Simulation summary

- Nb2Cr3Fe (R-3m), W substitutional on Nb, 1 of 8 replaced: HSE06 (remark: doubtful: it includes the strain energy of another functional's geometry) substitution energy E_sub 0.52 eV
- CrIr (P-6m2), Pd substitutional on Ir, 1 of 18 replaced: HSE06 substitution energy E_sub 1.12 eV
- Co2NiCu3Al6 (Cm), Zn substitutional on Cu (site 2 of 3), 1 of 9 replaced: PBEsol substitution energy E_sub 0.72 eV
- Cu2CdGeTe4 (I-42m), Pd substituting for Cu, 1 in 8: MACE-MPA-0 (machine-learned potential) substitution energy E_sub 0.04 eV